Computed values

According to PET-OMat-S (machine-learned potential), HfSnS4 (P-4m2) has a heat of formation of -1.0 eV/atom. At the r2SCAN+rVV10 level, rhombohedral Bi<sub>3</sub>S<sub>4</sub> (#166) shows a heat of formation of -0.4 eV/atom. According to HSE06, orthorhombic Au<sub>7</sub>AgCuSn<sub>3</sub> (#44) (remark: doubtful: it includes the strain energy of another functional's geometry) has a heat of formation of 0.0 eV/atom. According to LDA, rhombohedral Zr<sub>2</sub>Ta<sub>3</sub>Cr (#166) (remark: doubtful: it includes the strain energy of another functional's geometry) has a heat of formation of 0.1 eV/atom. At the PBEsol level, monoclinic Ag<sub>2</sub>AlGaGeO<sub>6</sub> (#5) shows a heat of formation of -1.7 eV/atom. At the OFR2 level, monoclinic Ni<sub>3</sub>Pd<sub>2</sub>CuSn<sub>2</sub> (#6) (remark: doubtful: it includes the strain energy of another functional's geometry) shows a heat of formation of -0.2 eV/atom. At the HSE06 level, Sr2YFeO6 (Fm-3m) shows a heat of formation of -2.5 eV/atom. According to PBEsol, tetragonal FeSnAl (#107) has a heat of formation of 0.0 eV/atom. At the vdW-DF level, cubic ZnTiH<sub>6</sub> (#225) shows a heat of formation of 0.2 eV/atom. According to LDA, trigonal TaPt<sub>3</sub>Se<sub>6</sub>Te<sub>2</sub> (#156) (remark: doubtful: it includes the strain energy of another functional's geometry) has a heat of formation of -0.4 eV/atom. At the r2SCAN+D3(BJ) level, monoclinic ZrTa<sub>2</sub>VS<sub>8</sub> (#10) shows a heat of formation of -1.4 eV/atom. According to vdW-DF-cx, monoclinic MnIrO<sub>4</sub> (#4) (remark: doubtful: it includes the strain energy of another functional's geometry) has a heat of formation of -1.2 eV/atom. At the HSE06+D3(BJ) level, trigonal NbW<sub>3</sub>SSe<sub>7</sub> (#156) (remark: doubtful: it includes the strain energy of another functional's geometry) shows a heat of formation of -0.7 eV/atom. According to r2SCAN, monoclinic InSeS (#12) (remark: doubtful: it includes the strain energy of another functional's geometry) has a heat of formation of -0.6 eV/atom. At the PBEsol level, tetragonal NiO$_{4}$P (I4$_{1}$md) shows a heat of formation of -1.5 eV/atom. At the PBEsol level, tetragonal Ni<sub>5</sub>Mn<sub>2</sub>Sb (#139) shows a heat of formation of -0.1 eV/atom.